| compound | case | theory | remark | result |
|---|---|---|---|---|
| reaction Ir(C2H4)2(Cp)* → Ir(C2H4)(Cp)* + C2H4* on Ir(211) | - | RPBE//rev-vdW-DF2 | an adsorbate's ring lies on the surface, and has nearly left its metal; it probably has a faster way to split; only an estimate, as no saddle converged; further bonds break past the saddle | activation barrier from the adsorbed reactant 0.31 eV |
| RuHCl(CO)3(a) → RuCl(CO)3(a) + H(a) on RuAl(110)-Al/Ru | - | r2SCAN+rVV10//rev-vdW-DF2 | the same calculation in rev-vdW-DF2 missed its lab check; the slab's lower magnetic state isn't used | activation barrier from the adsorbed reactant 0.18 eV |
| reaction SiH2I2* → SiHI2* + H* on Si-terminated CoSi2(111) precovered with 3.4 acac per nm² | 1.49 nm² cell, acac: acetylacetonate | rev-vdW-DF2 | this method missed its lab check on clean surfaces' barriers; the surface itself rearranges; the layer rearranges into a lower form than its reference; the layer has a lower arrangement that the search missed; counts from the reactant's rearranged layer; the top may be too high, as its layer is in a higher form than the reactant's | activation barrier from the adsorbed reactant 1.26 eV |
| MoO2(acac)2* → MoO(acac)2* + O* on Mo(321) with 5.4 Al/nm² preadsorbed | 1.67 nm² cell, acac: acetylacetonate | optB88-vdW//rev-vdW-DF2 | the same calculation in rev-vdW-DF2 missed its lab check on clean surfaces' barriers | activation barrier from the adsorbed reactant 0.90 eV; energy of the transition state relative to the gas-phase reactant -5.25 eV |
| RhCl(CO)2* dissociation into RhCl(CO)* and CO* on Rh(211) with 7.5 preadsorbed NH per nm² | surface cell area 1.07 nm² | RPBE//rev-vdW-DF2 | the layer rearranges into a higher form than its reference, and a lower one may exist; an adsorbed state may be short-lived | activation barrier from the adsorbed reactant 0.21 eV |
| the reaction ZrI4* → ZrI3* + I* on Al-terminated D023-ZrAl3(110) | - | optB88-vdW//rev-vdW-DF2 | the same calculation in rev-vdW-DF2 missed its lab check | activation barrier from the adsorbed reactant 0.56 eV; energy of the transition state relative to the gas-phase reactant -2.16 eV |
| the reaction SiF2N(CH3)2* → N(CH3)2* + SiF2* on Mo/Si-terminated tetragonal MoSi2(110) | - | optB88-vdW//rev-vdW-DF2 | the same calculation in rev-vdW-DF2 missed its lab check | activation barrier from the adsorbed reactant 0.95 eV |
| SiHCl3(a) → SiHCl2(a) + Cl(a) on Si-terminated TaSi2(10-12) predosed to a coverage of 7.9 Br atoms/nm² | surface cell area 1.53 nm² | rev-vdW-DF2 | this method missed its lab check on clean surfaces' barriers; the surface itself rearranges; the layer has a lower arrangement that the search missed; the layer rearranges into a higher form than its reference, and a lower one may exist; may include a further rebuilding of the surface; only an estimate, as no saddle converged | activation barrier from the adsorbed reactant 2.47 eV |
| dissociation of adsorbed HfNF3 into adsorbed HfF3 and N on Hf/N-terminated HfN(100) | - | rev-vdW-DF2 | this method missed its lab check; the saddle has no imaginary mode on a rigid slab | activation barrier from the adsorbed reactant 3.15 eV |
| reaction Ru(EtCp)2* → Ru(EtCp)* + (EtCp)* on Ru(10-15) precovered with 5.9 NH per nm² | surface cell area 1.69 nm² | rev-vdW-DF2 | this method missed its lab check on clean surfaces' barriers; the layer rearranges into a higher form than its reference, and a lower one may exist; an adsorbate's ring lies on the surface, and has nearly left its metal; an adsorbed state may be short-lived; the barrier may be too high, as the path starts above the reactants' lowest state; the search may have missed a lower arrangement of the layer | activation barrier from the adsorbed reactant 0.52 eV |
| Pt(CH3)2(CO)2(ads) → Pt(CH2)(CH3)(CO)2(ads) + H(ads) on Si-terminated PtSi(011), axes b < a < c, at an Pt precoverage of 17.7 nm⁻² | surface cell area 1.58 nm² | r2SCAN+rVV10//rev-vdW-DF2 | the same calculation in rev-vdW-DF2 missed its lab check on clean surfaces' barriers; an adsorbed state may be short-lived; it may split as it lands; the surface itself rearranges; only an estimate, as no saddle converged | activation barrier from the adsorbed reactant 0.48 eV |
| reaction NiCp2* → Ni(Cp)* + (Cp)* on Ni/Si-terminated NiSi(111) precovered with 2.6 N(CH3)2 per nm² | surface cell area 1.54 nm² | rev-vdW-DF2 | this method missed its lab check on clean surfaces' barriers; only an estimate, as no saddle converged | activation barrier from the adsorbed reactant 1.36 eV |
| the reaction Al(hfac)* → Al* + hfac* on Cu(111) | hfac: hexafluoroacetylacetonate | optB88-vdW//rev-vdW-DF2 | the same calculation in rev-vdW-DF2 missed its lab check; the top lies below the separated reactants or products | activation barrier from the adsorbed reactant 1.99 eV |
| the reaction CHNH* → CH* + NH* on Al-terminated NiAl(100) | - | rev-vdW-DF2 | this method missed its lab check | activation barrier from the adsorbed reactant 1.14 eV |
| bond scission step AlCl3* → AlCl2* + Cl* on the Al/Ir-terminated (110) facet of IrAl at an initial coverage of 9.8 F* per nm² | surface cell area 1.02 nm² | r2SCAN+rVV10//rev-vdW-DF2 | the same calculation in rev-vdW-DF2 missed its lab check on clean surfaces' barriers; the surface itself rearranges; the layer rearranges into a lower form than its reference; an adsorbed state may be short-lived; it may split as it lands; the layer has a lower arrangement that the search missed; counts from the reactant's rearranged layer; the search may have missed a lower arrangement of the layer; may include a further rebuilding of the surface | activation barrier from the adsorbed reactant 0.08 eV |
| surface reaction SiCl3F(a) → SiCl2F(a) + Cl(a) on the Si termination of HfSi(210) (unit cell axes b < c < a) | - | optB88-vdW//rev-vdW-DF2 | the same calculation in rev-vdW-DF2 missed its lab check; the saddle is mainly another motion than the bond's breaking | activation barrier from the adsorbed reactant 0.20 eV; energy of the transition state relative to the gas-phase reactant -0.49 eV |